Q: What does PBE+D3(BJ) give for Au3Bi2PS6 in P-3m1?
A: The theoretical VBM–CBM gap is 0.00 eV.

Task: estimate the GW (G0W0@PBE) result for InGaAl2Sb4 in Pmm2.
Answer: theoretical VBM–CBM gap 0.94 eV

Task: estimate the DFT (PBEsol) result for L12 TaIr3 in Pm-3m (biaxially strained by +0.75% in the (001) plane).
Answer: theoretical VBM–CBM gap 0.00 eV

Q: What does LAK give for ZrNb2MoN4 in Cm (biaxially strained by +1% in the (100) plane)?
A: The theoretical VBM–CBM gap is 0.00 eV.

As measured, CaCuO2 (P4/mmm) has a band gap of 1.5 eV.
Task: estimate the DFT-LDA result for infinite-layer CaCuO2.
Answer: theoretical VBM–CBM gap 0.00 eV

Task: estimate the rSCAN result for Ga8N5P3 in P3m1.
Answer: theoretical VBM–CBM gap 0.00 eV

Task: estimate the r2SCAN meta-GGA result for TaReS2Te2 in Imm2 (+3% biaxial strain in the (010) plane).
Answer: theoretical VBM–CBM gap 0.00 eV

Q: What does rev-vdW-DF2 give for Al2B2N3As in Pmm2 (constrained to the Al2B2N3P lattice)?
A: The theoretical VBM–CBM gap is 1.16 eV.

Q: What does DFT (PBE) give for CoNiSe2 in P-3m1 (biaxially strained by +1% in the (0001) plane)?
A: The theoretical VBM–CBM gap is 0.00 eV.

When SiO2 (phase not stated) is measured, the band gap is 9.0 eV (indirect).
Task: estimate the HSE06@PBE result for SiO2 in P6222.
Answer: theoretical VBM–CBM gap 7.53 eV

In experiments on SnS (orthorhombic, Pnma), the band gap is 1.09 eV (300 K).
Task: estimate the r2SCAN+rVV10 result for tin monosulfide (SnS) in Pmn2_1 (remark: doubtful: it relaxed to a cell whose proportions differ from the given one's by over 8%).
Answer: theoretical VBM–CBM gap 1.06 eV

Q: What does HSE06 hybrid DFT give for Li2Nb4O11 in C2/m (pressure: 3 GPa)?
A: The theoretical VBM–CBM gap is 4.11 eV.

Q: What does HSE06 hybrid DFT give for Pb3ZrTi2O9 in P4mm (biaxially strained by -1% in the (001) plane)?
A: The theoretical VBM–CBM gap is 2.89 eV.

Q: What does WC give for ScInAl2N4 in P2/m (+3.6% shear strain between [001] and [010])?
A: The theoretical VBM–CBM gap is 1.77 eV.

Task: estimate the DFT-LDA result for Ti6TaVC4 in Cm (at 3 GPa).
Answer: theoretical VBM–CBM gap 0.00 eV

Task: estimate the DFT (PBE) result for RuCo5Cu in P-6m2 ([0001], [1-100] shear strain component = +1.2%).
Answer: theoretical VBM–CBM gap 0.00 eV